First-principles data

When a full-Heusler Rh₂NiSn(110) slab (6.5 Å film) is calculated with r2SCAN, the electron work function is 4.53 eV.

When a Mg₂RuIn(0001) slab [P6₃/mmc] (8.3 Å film) is calculated with HSE06 (remark: doubtful), the electron work function is 3.36 eV.

We ran HSE06 on a ZrTiSn(100) slab [I4/mmm] (7.9 Å film) (remark: doubtful) and found that its electron work function is 4.12 eV.

When the (100) surface of RhIr2Te6 [C2/m] (10.0 Å film) is calculated with HSE06, the electron work function is 4.91 eV.

We ran vdW-DF-cx on a KRh₂P₂(101) slab [I4/mmm] (11.1 Å film) and found that its electron work function is 4.24 eV.

We ran HSE06 on a HfPdSb(010) slab [Pnma] (10.9 Å film) and found that its electron work function is 4.18 eV.

We ran LDA on a ScNi₂Ge₃(001) slab [I4/mmm] (11.9 Å film) and found that its electron work function is 5.01 eV.

We ran LDA on a Pt₄Pd₃(100) slab [Immm] (5.5 Å film) and found that its electron work function is 5.45 eV.

We ran LDA on a MnRh₂Ga(110) slab [Fm3̄m] (8.4 Å film) and found that its electron work function is 4.78 eV.

We ran PBEsol on a slab model of the (100) surface of Rh₂AgSn₂ (about 11 Å thick (on the ordered crystal's own axes)) and found that its electron work function is 4.54 eV.

When a rock-salt NpAs(001) slab (14.3 Å film) is calculated with optPBE-vdW (remark: doubtful: the cell isn't fully relaxed), the electron work function is 3.89 eV.

We ran r2SCAN on a BaMoFeP₂(100) slab [I4̄m2] (7.7 Å film) (remark: doubtful) and found that its electron work function is 3.57 eV.

We ran optPBE-vdW on the point defect I_S in a sheet of WSTe (1 in 12) (remark: doubtful) and found that its electron work function is 4.03 eV.

When a FePt₅(101̄0) slab [P6̄2m] (4.1 Å film) is calculated with HSE06, the electron work function is 4.95 eV.

We ran r2SCAN on a HfMoN₂(112̄0) slab [P6̄m2] (8.8 Å film) and found that its electron work function is 4.11 eV.

We ran r2SCAN on the (100) surface of LaSnO [P4/nmm] (6.1 Å film) and found that its electron work function is 2.61 eV.

We ran r2SCAN on a slab model of the (100) surface of SrMgAg (about 9 Å thick (on the ordered crystal's own axes)) and found that its electron work function is 3.00 eV.

When a RuRh₃Co₂(112̄0) slab [P3m1] (4.0 Å film) is calculated with r2SCAN, the electron work function is 4.53 eV.

When a sheet of Ta3WSe8 [Cm] (1 layer) is calculated with HSE06+D3(BJ), the electron work function is 5.49 eV.

When a Ru₃RhPt₂(112̄0) slab [P3m1] (8.1 Å film) is calculated with r2SCAN+D3(BJ), the electron work function is 4.80 eV.

When a Mg₄ScSe₅(100) slab [I4/mmm] (7.7 Å film) is calculated with PBEsol, the electron work function is 3.44 eV.

When a slab model of the (101̄0) surface of Nb₂CoAl₃ (about 13 Å thick (on the ordered crystal's own axes), with Si for the outermost Al) is calculated with PBEsol, the electron work function is 4.02 eV.

We ran PBEsol on the neutral point defect V_Te (next to 6 Sb) in a sheet of GeSb₂Te₄ (28-atom cell) (remark: doubtful) and found that its electron work function is 4.84 eV.

We ran HSE06 on a slab model of the (001) surface of Ir₆NiGa₅ (about 13 Å thick ({110} on the underlying cubic axes)) (remark: doubtful) and found that its electron work function is 5.05 eV.